Q: What does SCAN+rVV10 give for BaGa2Pd2Y (P-3m1)?
A: The calculated bandgap is 0.00 eV.

Task: estimate the DFT-r2SCAN result for a neutral In vacancy (site 2 of 4) in In4AlP4Sb (Cm) (30-atom cell) (remark: doubtful: the moment doesn't fit the electron count, so bands are partly filled on this k-mesh).
Answer: cell spin magnetic moment 1.444 Bohr magnetons and highest spin magnetic moment among all atomic sites 0.359 Bohr magnetons

Task: estimate the DFT-r2SCAN result for the (010) surface of AgCu2GaS4 (Pmn21) (12.7 Å film).
Answer: D(E) averaged from about 0.2 eV below to about 0.2 eV above EF 0.739 states/eV per atom

Q: What does SCAN+rVV10 give for a 2D sheet of Hf2S4Te2Zr (C2/m) (2L)?
A: The IP is 5.19 eV.

Task: estimate the SevenNet-0 (machine-learned potential) result for the (100) Nb2Si2W surface (P4/mbm) (film 6.6 angstroms in thickness).
Answer: E_surf 2.38 J m-2

Task: estimate the DFT-HSE06 result for the (001) surface of RbInPo (Cmcm) (8.3 Å film).
Answer: calculated minimum vertical band gap 1.248 eV

As measured, CoNi (Fm-3m) has an ordered moment of 1.8 μB (for Co, neutron diffraction).
Q: What does DFT-PBEsol give for CoNi (P-6m2)?
A: The D(E) averaged from about 0.4 eV below to about 0.4 eV above EF is 1.072 states/eV per atom, the electron spin polarization in an energy window around EF is -70.53 % and the highest spin magnetic moment among all atomic sites is 1.765 Bohr magnetons.

Q: What does DFT-r2SCAN give for the (11-20) Al2As4BIn surface (R3m) (film 7.9 angstroms in thickness)?
A: The IP is 5.18 eV.